[PET-OMat-S (machine-learned potential)] ordered ScAs0.5Sb0.5 (space group P63/mmc), tellurium atom occupying an antimony lattice site (TeSb), 1 in 8: substitution energy = -0.94 eV
[HSE06+D3(BJ)] VSiTe (space group P4/nmm), Se substituting for Te, 1 in 8: substitution energy = -0.41 eV
[DFT-PBEsol] Pd3Ag13 (space group Amm2), Au substituting for Ag (site 4 of 7), 1 in 26: substitution energy = -0.16 eV
[PET-OMAD-S (machine-learned potential)] Mo2S8TaZr (space group P-6m2), selenium atom occupying a sulfur lattice site (SeS) (site 1 of 4), 1 in 32 (remark: doubtful: it includes the strain energy of another functional's geometry): substitution energy = 0.54 eV
[DFT (LDA)] ordered GaAs0.5Sb0.5 (space group P1), cadmium atom occupying a gallium lattice site (CdGa) (site 4 of 4), 1 in 16 (remark: doubtful: it includes the strain energy of another functional's geometry): substitution energy = 0.90 eV
[DFT-HSE06] AsIn4PSb2 (space group P3m1), selenium atom occupying an arsenic lattice site (SeAs), 1 in 4 (remark: doubtful: it includes the strain energy of another functional's geometry): substitution energy = -0.06 eV
[PBEsol+D3] titanite-type CaGe2O5 (space group C2/c), gallium atom occupying a germanium lattice site (GaGe) (6-fold site), 1 in 8 (remark: doubtful: it includes the strain energy of another functional's geometry): substitution energy = 1.07 eV
[DFT (LDA)] S3Se5Sn2Zr2 (space group P3m1), tellurium atom occupying a selenium lattice site (TeSe) (site 2 of 5), 1 in 20 (remark: doubtful: it includes the strain energy of another functional's geometry): substitution energy = 0.86 eV
[DFT-r2SCAN] stannite-type CdCu2SnTe4, tantalum atom occupying a copper lattice site (TaCu), 1 in 8 (remark: doubtful): substitution energy = 2.15 eV
[DFT-HSE06] Y4GeBi2Te (space group P2/m), As substituting for Te, 1 in 4: substitution energy = 0.10 eV
[DFT-HSE06] SnSi7C8 (space group C2), B substituting for C (site 1 of 4), 1 in 24 (remark: doubtful: the cell isn't fully relaxed): substitution energy = 2.50 eV
[DFT-PBEsol] AsRuSe (space group P21), bismuth atom occupying an arsenic lattice site (BiAs) (site 1 of 2), 1 in 12: substitution energy = 1.43 eV